PbRhF6 (space group R-3)
functional: SevenNet-l3i5 (machine-learned potential)
lowest zone-centre optic mode frequency (negative when imaginary): 88.29 1/cm

Sc2NbSiO7 (space group Cm)
functional: PBEsol
ΔHf: -3.04 eV/atom

Mg2CdHgTe4 (space group P3m1), -1% biaxial strain in the (0001) plane
functional: r2SCAN
remark: without LO-TO splitting
highest phonon wavenumber at q = 0 (without LO–TO splitting): 271 1/cm

RbCsS (space group P4/nmm)
functional: PBEsol
elastic stiffness coefficient c11: 22.74 GPa
elastic stiffness coefficient c12: 5.42 GPa
elastic stiffness coefficient c13: 10.05 GPa
elastic stiffness coefficient c33: 35.43 GPa
elastic stiffness coefficient c44: -0.69 GPa

NaLiZrSe3 (space group C2/m), ε_biax = +0.8% in the (001) plane
functional: HSE06
theoretical min. direct gap: 2.162 eV
E(ε) − E(0): 0.834 meV/atom
average in-plane stress (σxx + σyy)/2 (tensile > 0): 0.738 GPa

SrIr2Zn (space group R-3m)
functional: PBEsol
theoretical band-gap energy: 0.00 eV

Ga4Al3N7 (space group R3m), at the lattice parameters of Sc4Al3N7
functional: PBEsol
remark: without LO-TO splitting
highest phonon wavenumber at q = 0 (without LO–TO splitting): 684 1/cm

Be6ZnS2Se5 (space group R3m)
functional: PBE0
theoretical band-gap energy: 3.33 eV